Calculated properties

rSCAN gives a neutral Al interstitial in Ga2AlAs2Sb (space group P3m1) (24-atom cell, from the pure elements) (remark: doubtful: it includes the strain energy of another functional's geometry) a defect formation enthalpy ΔHf of 2.28 eV.

PET-OMat-S (machine-learned potential) predicts that a neutral In-on-Sb antisite in In4P2AsSb (space group Amm2) (32-atom cell, from the pure elements) has a defect formation enthalpy ΔHf of 1.25 eV.